Formula & Symmetry & Functional & Result \\
\hline
FeB-type HfSi & Pnma & r2SCAN & L* 76; CIELAB a* 2; b* 6; chroma C* 6 \\
BaAgCoF6 & P1 & r²SCAN+U & K/G 2.03; longitudinal sound velocity 3.49 km/s; transverse wave speed c_T 1.91 km/s; average speed of sound 2.13 km/s; θ_Debye 264 K; minimum lattice contribution to the thermal conductivity 0.71 W/m·K \\
Zr2Pd2GaBi & I-42d & r²SCAN shifted to the HSE06 gap & long-wavelength refractive index 4.47; high-frequency relative permittivity 20.0; refractive index at a wavelength of 589 nm 5.33; birefringence Δn at long wavelengths 0.023; birefringence Δn at 589 nm 0.574; direct absorption onset at α = 1 μm⁻¹ 1.00 eV \\
LaIrCuZn & R3m & r2SCAN & calculated E_g 0.00 eV \\
GaGeBr3 & Cmcm & r²SCAN+rVV10 & electron effective mass for density of states calculations 0.54 m_0; effective density of states at the conduction band edge at 300 K 9.9e+18 per cm³; energy offset of the second conduction band from the first 0.29 eV; hole eff. mass 0.54 m_0; m*_DOS,h 0.85 m_0; valence-band effective DOS at 300 K 2e+19 per cm³ \\
ScB12H12 & C2/c & r2SCAN & V/N 9.4 Å^3/atom \\
Y2Ni2Al & Cmmm & r2SCAN & EFG V_zz (Al) -2.62 ×10²¹ V/m²; quadrupole asymmetry parameter for aluminum 0.18; unsigned quadrupole coupling constant (QCC) of Al 9.27 MHz; maximum aluminum nuclear quadrupole resonance (NQR) frequency 2.76 MHz \\
CuPS3 & C2/m & r²SCAN+rVV10 & minimum phosphorus–sulfur bond distance d_min 2.03 Å; minimum copper–sulfur bond distance d_min 2.48 Å \\
La2Pt5Ga3 & Ibam & r2SCAN & L* 74; CIELAB a* 8; b* 1; chroma C* 8 \\
Sr3Ir7Ga2 & R-3m & r2SCAN & plasma energy 2.25 eV; v_F,rms 3.03 ×10⁵ m/s; ρλ 31.3 ×10⁻¹⁶ Ω m²; minimum plasma frequency 1.59 eV; largest intraband plasma frequency 2.52 eV; ρλ product along the best axis 25.0 ×10⁻¹⁶ Ω m² \\
LaNi5B2 & Immm & r2SCAN & unscreened Drude ħω_p 3.95 eV; lowest of the three principal unscreened plasma energies 3.25 eV; lowest bulk plasmon energy 15.35 eV; plasmonic quality factor −ε_1/ε_2 at 633 nm 0.25; α_s (opaque sample) 38 %; T_vis of a 10 nm film 20 % \\
AgBrF5 & P-1 & r²SCAN+rVV10 & E_f -1.10 eV/atom \\
CoPt5 & C2/m & r2SCAN & shear modulus μ 90.1 GPa; Young's modulus E 241 GPa; Poisson's coefficient ν 0.34; mass per unit volume 19.3 g/cm^3; incompressibility K 249 GPa; universal anisotropy index A^U 0.35 \\
TiCoIrAl & F-43m & r2SCAN & minimum cobalt–aluminum bond distance d_min 2.59 Å; minimum titanium–cobalt bond distance d_min 2.59 Å; minimum titanium–iridium bond distance d_min 2.59 Å \\
BaCe2Si2S8 & Cc & r²SCAN+rVV10 shifted to the HSE06 gap & refractive index along the b axis at 589 nm 2.10; real part of the refractive index at 589 nm with the electric field 9° off the a axis 2.10; 589 nm index of refraction with vibration direction nearly normal to (001) 2.15 \\
Bi4GeSe7 & P-3m1 & GW (G0W0@r²SCAN) & calculated E_g 0.89 eV \\
Ti5CoSb2 & I4/mcm & r2SCAN & magnetization M 0.34 μ_B/atom \\
HgBeTe2 & Pmc21 & r²SCAN with spin–orbit coupling & magnitude of the valence-band spin splitting 0.00 meV; valence-band spin-splitting constant 0.33 eV Å; conduction band spin-splitting energy 6 meV \\
Ba2YBi2 & Ibam & r²SCAN+rVV10 & EFG V_zz (Bi) 17.2 ×10²¹ V/m²; quadrupole asymmetry parameter for bismuth 0.23; unsigned quadrupole coupling constant (QCC) of Bi 175 MHz; maximum bismuth nuclear quadrupole resonance (NQR) frequency 29.1 MHz \\
Hf2WRu5B2 & P4/mbm & r2SCAN & Hf 5d orbital occupancy per atom 2.8; Hf 5d-band center vs. E_F (occupied states) -3.15 eV; W 5d orbital occupancy per atom 4.6; W 5d-band center vs. E_F (occupied states) -3.79 eV; Ru 4d orbital occupancy per atom 7.2; Ru 4d-band center vs. E_F (occupied states) -3.27 eV \\
Hf3NbFe4 & P4/mmm & r2SCAN & logarithmic derivative of the magnetic moment with respect to volume 2.56; incompressibility K 163 GPa \\
Fe2Co8Ni & C2/m & r2SCAN & E_f 0.01 eV/atom \\
Ni2Mn3Ti(PO4)6 & P1 & r²SCAN+U shifted to the HSE06 gap & long-wavelength refractive index 1.91; high-frequency relative permittivity 3.66; refractive index at a wavelength of 589 nm 2.09; birefringence Δn at long wavelengths 0.061; birefringence Δn at 589 nm 0.247; direct absorption onset at α = 1 μm⁻¹ 2.34 eV \\
SrCuZn3 & Cmcm & r2SCAN & elastic constant C11 74.4 GPa; elastic constant C12 53.0 GPa; elastic constant C13 52.7 GPa; elastic constant C22 73.3 GPa; elastic constant C23 52.9 GPa; elastic constant C33 68.6 GPa \\
CsPb2CeCl8 & P2/m & r²SCAN+U shifted to the HSE06 gap & long-wavelength refractive index 1.73; high-frequency relative permittivity 2.99; refractive index at a wavelength of 589 nm 1.76; birefringence Δn at long wavelengths 0.066; birefringence Δn at 589 nm 0.071; Abbe number 37 \\
pyrochlore Ca2Nb2O7 & - & r2SCAN & K/G 1.54; longitudinal sound velocity 8.09 km/s; transverse wave speed c_T 4.77 km/s; average speed of sound 5.29 km/s; θ_Debye 671 K; minimum lattice contribution to the thermal conductivity 1.8 W/m·K \\
La4Fe2Sn5 & P-1 & r2SCAN & V/N 27.4 Å^3/atom \\
Y3Rh9Sn3Ge2 & P-62m & r2SCAN & ρ × λ (worst axis) 87.1 ×10⁻¹⁶ Ω m² \\
Ti2Co2BiSb & Pm & r2SCAN & average Bader volume of Ti 11.1 Å3; average Bader volume of Co 15.7 Å3; average Bader volume of Bi 25.8 Å3; average Bader volume of Sb 24.2 Å3 \\
SrNpZrO6 & P-31c & r²SCAN+U & minimum neptunium–oxygen bond distance d_min 2.07 Å; minimum zirconium–oxygen bond distance d_min 2.11 Å; minimum strontium–oxygen bond distance d_min 2.56 Å \\
C10H12N6O4S2 & P-1 & r²SCAN with spin–orbit coupling & magnitude of the valence-band spin splitting 0.00 meV; valence-band spin-splitting constant 0.00 eV Å; conduction band spin-splitting energy 0.00 meV; k-linear conduction-band spin-splitting coefficient 0.00 eV Å \\
MoRh4Ir & Cmmm & r2SCAN & mean net atomic charge of Mo from Bader analysis 1.14 e; mean net atomic charge of Rh from Bader analysis -0.17 e; mean net atomic charge of Ir from Bader analysis -0.47 e \\